According to DFT-r2SCAN, the recoil ejection of F from the surface of H-passivated Si(110) (initially one H per top-layer Si) with HF added at a coverage of 4.8 nm⁻² (fluorine at the very top of the slab, attached through 1 F–Si bond, recoiling perpendicularly outward, 0 K, 1.25 nm² cell) (remark: Bader's method divides the host's own bonds unreliably) has an average Bader charge on the bonded Si neighbours prior to recoil of 2.15 e.